formula & symmetry & case & theory & result \\
\hline
Ba2ZrTiS6 (barium zirconium titanium sulfide) & Pc & - & r2SCAN+rVV10 & calculated minimum direct energy gap 0.90 eV \\
Mg3Sc2N4 (magnesium scandium nitride) & P-3m1 & - & HSE & calculated energy gap 2.44 eV \\
RbNaY2O4 (rubidium sodium yttrium oxide) & P63mc & - & r²SCAN & ρ_calc 4.67 g/cm^3; cohesive energy (E_coh) 5.65 eV/atom \\
Ac-Ni-Ru compound AcNiRu & Imma & (011) surface & r²SCAN & γ_surf 1.10 J m-2 \\
Pb2CuNb3O10 (lead copper niobium oxide) & I41/amd & - & r²SCAN & cell volume per atom 13.7 Å3/atom \\
orthorhombic SiS2 & Ibam & - & r2SCAN+rVV10, without spin-orbit coupling, over all directions & average electron effective mass 0.91 m_0 \\
Lu2C (lutetium carbide) & P-3m1 & (01-12) surface & r²SCAN & γ_surf 1.12 J m-2 \\
Al2Se3 (aluminum selenide) & Imm2 & (130) surface & r²SCAN & IP 6.47 eV \\
Hf-Ni-Pd compound Hf2Ni3Pd3 & P3m1 & - & r²SCAN & shear modulus μ 91 GPa; elastic modulus 238 GPa \\
Al4Sn3Ta3S20 (aluminum tin tantalum sulfide) & P1 & (011) surface & r²SCAN & γ_surf 0.13 J m-2 \\
Bi2Se (bismuth selenide) & P-3m1 & - & r2SCAN+rVV10 & heat of formation -0.23 eV/atom \\
ReAg6Al2 & I4/mmm & (109) surface & GGA-PBEsol & work function Φ 4.52 eV \\